Ba3MnSb2O6 (space group P-3m1) was studied in r2SCAN+U (remark: may be too low, without LO-TO splitting), where its highest phonon frequency equals 612 cm-1.
Within r2SCAN with spin–orbit coupling, n-type carriers in BeS (space group P6_3mc) is found to have a Seebeck coefficient at 600 K (doping 1e+18 per cm³) of -581 μV/K, a Seebeck coefficient at 600 K (doping 1e+19 per cm³) of -383 μV/K, a Seebeck coefficient at 600 K (doping 1e+20 per cm³) of -191 μV/K and a Seebeck coefficient at 600 K (doping 1e+21 per cm³) of -50 μV/K.